Q: What does HSE06-D3(BJ)//r2SCAN+rVV10 with a ωB97M-V cluster correction give for the reaction NH2* + H2O2 → OOH* + NH3 (surface group's replacement) on NH2/NH-terminated β-Si3N4(0001) (6.0 and 6.0 nm⁻², respectively) (slab area 1.50 nm² per cell) (remark: not checked against measurements)?
A: The adsorption energy before reaction (negative if bound) is -0.61 eV, the reaction energy (from the separated reactants to the separated products) is -0.34 eV, the reaction energy (from the separated reactants to the adsorbed products, before desorption) is -0.64 eV and the desorption energy of the gaseous product is 0.30 eV.

Q: What does RPBE//r2SCAN+rVV10 give for the reaction O-Cu(acac)* + H2 → O-CuH* + Hacac (co-reactant's ligand exchange; following O-H* + Cu(acac)2 → O-Cu(acac)* + Hacac; the grafted Cu is bonded to one O of the surface) on α-cristobalite SiO2(101) terminated by 4.9 non-geminal single silanol groups per nm² (periodic surface cell, 1.63 nm²) (remark: not checked against measurements)?
A: The adsorption energy before reaction (negative if bound) is 0.24 eV, the reaction energy (from the separated reactants to the separated products) is 0.85 eV, the reaction energy (from the separated reactants to the adsorbed products, before desorption) is 0.80 eV and the desorption energy of the gaseous product is 0.06 eV.

Q: What does RPBE//r2SCAN+rVV10 give for the reaction WF6 → WF5* + F* (dissociative adsorption) on clean monoclinic HfO2(-111) (periodic surface cell, 1.31 nm²) (remark: not checked against measurements)?
A: The adsorption energy before reaction (negative if bound) is -0.79 eV, the reaction energy (from the separated reactants to the product) is -0.98 eV and the reaction energy (from the separated reactants to the product, at the best site found) is -0.47 eV.

Q: What does HSE06-D3(BJ)//r2SCAN+rVV10 give for the reaction Zn(C2H5)2(g) → ZnC2H5* + C2H5* (dissociative adsorption; ZnC2H5 goes to the As atom and C2H5 to the In atom) at two bonded surface atoms (bare In and bare As) on adsorbate-free InAs(110) (periodic surface cell, 1.57 nm²) (remark: not checked against measurements)?
A: The adsorption energy before reaction (negative if bound) is -1.13 eV and the reaction energy (from the separated reactants to the product) is -1.44 eV.